First-principles data

DFT-PBE run on Ta3HfC2 [P63/mmc], on the lattice of Ta3AlC2 finished: average DOS within approximately ±0.4 eV of the Fermi level = 0.547 states/eV per atom